Simulation summary

crystal & space group & method & result \\
\hline
cubic CsFeO$_2$ & Fd$\bar{3}$m, cubic & spin-polarised G0W0 from HSE06 (with PBE+U's spin-orbit coupling added) & energy separation between spin-up and spin-down conduction band minima from one-shot GW on HSE06 with spin-orbit interaction 0.00 eV; HSE06+G0W0 band gap with spin-orbit coupling 5.66 eV; onset of unoccupied d states measured from E$_C$ (G0W0+SOC, HSE06 starting point) 0.34 eV \\
epsilon-iron(III) oxyhydroxide & Pmn2$_1$, orthorhombic & spin-polarised G0W0 from HSE06 (with PBE+U's spin-orbit coupling added) & energy separation between spin-up and spin-down conduction band minima from one-shot GW on HSE06 with spin-orbit interaction 0.00 eV; HSE06+G0W0 band gap with spin-orbit coupling 4.05 eV; onset of unoccupied d states measured from E$_C$ (G0W0+SOC, HSE06 starting point) 0.00 eV \\
orthorhombic BaMn$_2$O$_3$ & Immm, orthorhombic & spin-polarised G0W0 from HSE06 (with PBE+U's spin-orbit coupling added) & energy separation between spin-up and spin-down conduction band minima from one-shot GW on HSE06 with spin-orbit interaction 0.00 eV; HSE06+G0W0 band gap with spin-orbit coupling 3.27 eV; onset of unoccupied d states measured from E$_C$ (G0W0+SOC, HSE06 starting point) 1.64 eV \\
trigonal CdMn$_2$O$_3$ & P$\bar{3}$m1, trigonal & spin-polarised G0W0 from HSE06 (with PBE+U's spin-orbit coupling added) & energy separation between spin-up and spin-down conduction band minima from one-shot GW on HSE06 with spin-orbit interaction 0.00 eV; HSE06+G0W0 band gap with spin-orbit coupling 2.06 eV \\